| Compound | Symmetry | System | Functional | Absorption edge at α = 10 μm⁻¹ [eV] | Reflectance (589 nm) [%] | Real part of the complex refractive index at 589 nm | Extinction coefficient at 589 nm | Real part of the complex refractive index at 193 nm | Extinction coefficient at 193 nm |
|---|---|---|---|---|---|---|---|---|---|
| As4 Hg1 Mg4 Zn1 | P3m1 | 2/2 SL | HSE | 2.008 | 39.21 | 4.238 | 0.671 | 1.310 | 2.615 |
| Ga1 N2 Sc1 | Pmc2₁ | - | HSE | 4.711 | 18.46 | 2.506 | 0.000 | 3.348 | 1.996 |
| Ag2 Se2 Si1 Te1 | Cmc2₁ | - | HSE | 2.616 | 25.11 | 2.999 | 0.158 | 2.044 | 1.760 |
| lithium niobate-type ZnGeO₃ | - | - | LAK | 4.410 | 11.60 | 2.033 | 0.000 | 2.252 | 0.452 |